Task: estimate the PBEsol result for the band of the bend of OH bonded to Si (one mode per cell) at the reacting site after the step O-H* + Hf(OEt)4 → O-Hf(OEt)3* + EtOH on (101)-oriented alpha-cristobalite SiO2 with 4.9 Q3 Si-OH surface sites per nm² (cell area 1.6 nm²) (remark: such values missed their lab check in r2SCAN+rVV10; the product may have lower forms).
Answer: harmonic wavenumber 1118 cm-1

Task: estimate the binary-encounter-Bethe (BEB) theory on G0W0 levels//ωB97X-D3(BJ) result for gaseous PF5 (name: phosphorus pentafluoride) (remark: not checked against measurements).
Answer: total electron-impact ionization cross section at 20 eV 0.570 Å², total electron-impact ionization cross section at 30 eV 2.89 Å², total electron-impact ionization cross section at 50 eV 5.71 Å², total electron-impact ionization cross section at 70 eV 7.03 Å², total electron-impact ionization cross section at 100 eV 7.74 Å² and total electron-impact ionization cross section at 200 eV 7.31 Å²

Task: estimate the r²SCAN result for Cl substituting for Ru at the coincidence interface of RuAl(110) with O-terminated α-quartz SiO2(0001) (one solute atom per 1.26 nm², matched at 10:6 surface cells, rotated by 0°, SiO2 strained by 1.1% and -1%) (remark: not checked against measurements; an idealized interface, with no sites tried inside the SiO2; the partner has distorted; the host has moments that may be an artifact; the interface was relaxed in a higher electronic state; the solute relaxes over 1 Å off that site).
Answer: segregation energy from a substitutional site in bulk RuAl (negative if bound) (most stable site) -5.21 eV

Q: What does harmonic transition-state theory on RPBE//rev-vdW-DF2 give for SiFI3* → SiI3* + F* on Co/Si-terminated CoSi2(110) (remark: the path may rise further; only an estimate, as no saddle converged; further bonds break past the saddle)?
A: The log10 of the backward rate constant in s⁻¹ (300 °C, per site at unit coverages) is 4.7 and the log10 of the reaction probability per collision from the gas (300 °C) is -7.3.

Task: estimate the binary-encounter-Bethe (BEB) theory on G0W0 levels//ωB97X-D3(BJ) result for gaseous Ru(O)H (name: hydridooxoruthenium) (remark: not checked against measurements).
Answer: electron-impact ionization rate coefficient (Maxwellian electrons, kT = 2 eV) 3.4e-16 m³/s, electron-impact ionization rate coefficient (Maxwellian electrons, kT = 3 eV) 2.4e-15 m³/s, electron-impact ionization rate coefficient (Maxwellian electrons, kT = 5 eV) 1.4e-14 m³/s and electron-impact ionization rate coefficient (Maxwellian electrons, kT = 10 eV) 6.3e-14 m³/s

Task: estimate the PBEsol on HSE06 geometries result for the Ga_Zr–F_O center in m-zirconium(IV) oxide (charge -1, spin 1/2, on the O site with 3 Zr at a mean 2.09 Å, about C1 symmetry, nucleus: O with 1 Ga at 1.92 Å and 2 Zr at 2.01 to 2.11 Å, 1.92 Å from the atom with the most spin) (remark: this charge is never the stable one).
Answer: isotropic ¹⁷O hyperfine coupling a -57.1 MHz, axial ¹⁷O hyperfine coupling b (A∥ = a + 2b) -6.77 MHz, quadrupole coupling eQVzz/h of ¹⁷O -1.96 MHz and net spin on the atom (in its Voronoi cell) 0.051 electrons

Task: estimate the r2SCAN with a full core hole result for an O atom (neighbours Ga at 1.81 Å (which has 4 O), Ga at 1.85 Å (3 O), In at 2.24 Å (6 O); 3.26 Å from the defect) at an O vacancy (charge 0; the missing O was bonded to 1 In and 2 Ga; nearest metals Ga at 1.7 Å, Ga at 1.8 Å, In at 2.6 Å, In at 3.2 Å and Zn at 3.5 Å) in amorphous In-Ga-Zn oxide (In:Ga:Zn = 2:3:1) (1 eV broadening, energy scale calibrated to ZnO's measured peak) (remark: not checked against measurements; a learned potential made the glass).
Answer: peak cross-section of the O K-edge absorption (1st of 2 peaks) 0.86 Mb and peak cross-section of the O K-edge absorption (2nd of 2 peaks) 1.04 Mb

Q: What does BEEF-vdW on rev-vdW-DF2 geometries give for an ordered monolayer of the thiol C12H23F3S (R-SH → RS* + H*, R = 12,12,12-trifluorododecyl, H* on a surface anion) on bare α-Al2O3(0001) (3.83 molecules per nm², 3 per cell) (remark: not checked against measurements; protons moved, so the layer isn't quite the equation's product; includes a rearrangement of the surface; a surface atom has sunk, which raises the work function, and another form may be as low)?
A: The reaction energy per molecule (from the uncoated surface and the gas, negative if favourable) is -2.13 eV.

Task: estimate the rev-vdW-DF2//r2SCAN+rVV10 result for the etch step *Ga + *PH2 + HBr(g) → *Ga-Br + PH3(g) (HBr turning PH2 into PH3; once the site has reacted with 2 HBr) on clean GaP(110) (1.25 nm² surface cell) (remark: not checked against measurements; a better way to the gas may need less).
Answer: desorption energy of the gaseous product 0.82 eV

Task: estimate the DD-PBE0 on HSE06 geometries result for the Li_Zn–Al_Zn center in indium gallium zinc oxide (P2/m, #10) (Ga and Zn ordered in rows, charge +1, spin 1/2, about C1 symmetry, nucleus: Ga with 4 O at 1.84 to 1.89 Å, 2.63 Å from the atom with the most spin) (remark: the isotropic part lacks core polarization).
Answer: isotropic ⁶⁹Ga hyperfine coupling a -41.8 MHz and axial ⁶⁹Ga hyperfine coupling b (A∥ = a + 2b) -0.65 MHz

Q: What does ωB97M-V//ωB97X-D3(BJ) give for the protolytic ligand substitution of NbBr5(g) with (CH3)3CNH2(g) that produces Nb((CH3)3CNH)Br4(g) and releases HBr(g)?
A: The Eckart tunneling factor at the highest transition state (100 °C) is 1.2, the Eckart tunneling factor at the highest transition state (200 °C) is 1.1, the Eckart tunneling factor at the highest transition state (300 °C) is 1.1 and the Eckart tunneling factor at the highest transition state (400 °C) is 1.1.

Q: What does HSE06 give for substitutional In on an Hf site near the amorphous HfO2/amorphous InGa3Zn2O8 interface (a-HfO2, 0.6 Å from interface 2, 6-fold O-coordinated site, EF = VBM of a-InGa3Zn2O8, μ referenced to tetragonal In and hcp Hf) (remark: one site in one model; a hybrid's energy for a metal is a doubtful reference; not checked against measurements)?
A: The formation energy (charge 0) is 7.61 eV and the formation energy (charge -1) is 8.56 eV.

Q: What does r2SCAN on r2SCAN+rVV10 geometries give for a surface Hf atom (bonded to 3 O and 4 F, and to I of the adsorbate; 2.3 Å below the adsorbate-free surface's top heavy atom) beside intact adsorbed HfI4 on fluorinated (-111) facet of m-HfO2 (θ_F = 18.3 nm⁻²) (0.76 nm⁻² coverage) (remark: the surface is metastable, as it has a lower form; at best metastable, as a reacted form is lower; a bond of the surface opens; less sure, as electrons probably drifted into a level that the hole pulls down)?
A: The Bader charge of Hf (with the core hole, counting its charge) is 2.63 e.

Task: estimate the r2SCAN+rVV10 + harmonic transition-state theory on rescaled rev-vdW-DF2 geometries and vibrations result for inward transport of nitrogen atoms at the (100)-oriented molybdenum surface (1.3 N/nm², most stable surface site → most stable subsurface site within the top 2.15 Å) (remark: the same calculation in rev-vdW-DF2 missed its lab check; run without spin, though it may be magnetic).
Answer: log10 of the rate constant in s⁻¹ (200 °C) -31.5, log10 of the rate constant in s⁻¹ (300 °C) -23.8 and log10 of the rate constant in s⁻¹ (400 °C) -18.3

Q: What does LDA give for a bilayer of GaSe-type Ga2SSe (Se-Ga-Ga-S from the bottom) on PtSe2 in AbC AbbA stacking (atomic planes listed from the bottom, A/B/C for anions, layers strained to share one in-plane unit cell) (remark: not checked against measurements)?
A: The interlayer spacing between the facing atomic planes is 2.876 Å, the electrostatic potential step (vacuum above minus below) is 40.8 mV, the interlayer shear mode of rigid layers is 18.2 cm-1 and the interlayer breathing mode of rigid layers is 23.9 cm-1.

Task: estimate the ωB97M-V/SMD//B3LYP-D4 result for the splitting of Ge(OH)3-OSiH3 (model cluster for the oxide of SiGe) at its Ge–O bond with HF2⁻ as the etchant in aqueous medium (1 M etchant, 6 more waters treated explicitly, associative channel) (remark: this method missed its lab check).
Answer: Gibbs energy barrier at 25 °C (largest rise from the reactants or any minimum reached first) 39.2 kJ/mol, log10 of the Eyring rate per bond in s⁻¹ (25 °C, 1 mol/L of etchant) 5.9 and log10 of the second-order Eyring rate constant per bond in L mol⁻¹ s⁻¹ (25 °C, dilute limit) 5.9